DFT results

According to MACE-MPA-0 (machine-learned potential), RuAuCd₂In₂ (space group P4/mmm) has a compression modulus of 63 GPa.
According to r2SCAN, La2YSnSb (space group Pmc21) has a DOS near E_F (about ±0.2 eV) of 0.232 states/eV per atom.
At the PBEsol level, BaSrAgP (space group F4̄3m) (remark: without LO-TO splitting) shows a highest phonon wavenumber at q = 0 (without LO–TO splitting) of 140 cm^-1.
At the r2SCAN level, Ru5RhPt2 (space group P3m1) (+2.25% uniaxial strain along [11-20]) shows an a of 2.726 angstrom, a lattice parameter c of 17.41 angstrom, a density of 14.59 g/cc, a nearest-neighbor distance averaged over all atoms of 2.632 angstrom, a distance from rhodium to the closest atom in its first coordination shell of 2.670 angstrom and a d_max from Rh to its first coordination shell of 2.785 angstrom.
According to HSE06, NiRh₇Pd₂ (space group C2) (+1.6% biaxial strain parallel to (001), zero out-of-plane strain) has a DOS near E_F (about ±0.2 eV) of 0.538 states/eV per atom, a degree of spin polarisation around E_F of -57.37 % and a maximum spin magnetic moment on a single atom of 1.480 Bohr magnetons.
At the BLYP level, PtTl₂F₆ (space group P3̄m1) shows a computed minimum direct band gap of 2.330 eV.
At the r2SCAN-L level, HfAgF₆ (space group Fm3̄m) shows a mean atomic volume of 18.5 A^3/atom.
According to vdW-DF, 3R-LaCuO₂ (+1.5% equibiaxial strain in (112̄0)) has a strain energy of 4.830 meV/atom and a mean in-plane normal stress in the tension-positive convention of 2.616 GPa.
According to rVV10, VZr3Se5Te3 (space group P3m1) (on the lattice of VPt3Se5Te3) has a magnetic moment of 0.11 Bohr magnetons per atom.
At the MACE-MPA-0 (machine-learned potential) level, Ba₄NiBiO₈ (space group Cmmm) (under uniaxial strain of +4.5% in the [001] direction) shows a strain energy of 9.739 meV/atom and an axial stress under uniaxial loading (tensile positive) of 3.906 GPa.
At the PBEsol level, PrLuSe3 (space group Cmcm) shows an E_form of -1.84 eV/atom.
At the r2SCAN level, IrPd₂ (space group Pnma) shows a DOS near E_F (about ±0.4 eV) of 1.383 states/eV per atom.
At the MACE-MPA-0 (machine-learned potential) level, D019 Mn₃Ge (under uniaxial strain of +0.75% in the [0001] direction) shows a strain energy of 0.456 meV/atom and an axial stress under uniaxial loading (tensile positive) of 1.638 GPa.
According to r2SCAN, Cs₂BaClI₃ (space group Immm) has a density of 3.455 g/cc, a nearest-neighbor distance averaged over all atoms of 3.376 angstrom, an a of 5.909 angstrom, a lattice parameter b of 6.656 angstrom, a lattice parameter c of 20.02 angstrom and a mean distance d_avg of the 2 nearest atoms from the Ba site of 2.955 angstrom.
According to r2SCAN, Pb₂SiC (space group R3m) has an E_form of 0.63 eV/atom.
According to HSE06+D3, SnIBr₂ (space group C2/m) (-3% biaxial strain parallel to (001), zero out-of-plane strain) has a computed minimum direct band gap of 3.111 eV.